rev-vdW-DF2 predicts that Rh(C2H4)2(acac) adsorbed on Rh(111) precovered with 1.3 acac per nm² (1.57 nm² cell, acac: acetylacetonate) has a largest C-O bond length inside the adsorbate of 1.40 Å.